Simulation summary

## Cs$_2$LiBiBr$_6$ (No. 225)
GGA-PBE results
mean electron mass: 0.50 electron masses

## LuAl$_3$O$_6$ (No. 146), same cell size and shape as GaAl$_3$O$_6$
GGA-PBE results
remark: without LO-TO splitting
top optical phonon: 800 cm⁻¹